When rhombohedral YCoH6 in R-3m, No. 166 is calculated with r2SCAN meta-GGA, the density ρ is 4.348 g/cm^3, the average nearest-neighbor distance is 1.611 angstrom, the lattice parameter a is 4.292 angstrom, the unit cell dimension c is 11.05 angstrom and the mean Co-site bond distance (CN = 6) is 1.502 angstrom. When rhombohedral Zr2InS in R3m, No. 160 is calculated with DFT (PBEsol), the density of states N(E) averaged over approximately E_F ± 0.2 eV is 0.521 states/eV per atom, the mean Fermi speed is 4.020 10⁵ m/s, the Voigt–Reuss–Hill shear modulus is 54.64 GPa, the VRH Young's modulus is 140.8 GPa, the C11 is 165.8 GPa and the C12 is 65.45 GPa. When V5Mo in P-3m1 (+2.4% biaxial strain in the (0001) plane) is calculated with HSE06 hybrid DFT (remark: without LO-TO splitting), the highest phonon wavenumber at q = 0 (without LO–TO splitting) is 300 cm^-1. We ran PET-MAD-S 1.6 (machine-learned potential) on full-Heusler TiPd2Sn (remark: without LO-TO splitting) and found that its highest phonon wavenumber at q = 0 (without LO–TO splitting) is 175 cm^-1.